Calculated properties

With r²SCAN+rVV10, we obtain for Nb2S (C2/m) a shear elastic modulus of 64 GPa and a Young's modulus of 167 GPa.
Calculations on Y4TlS2 (Cmcm) with DFT-r2SCAN yield an incompressibility of 77 GPa.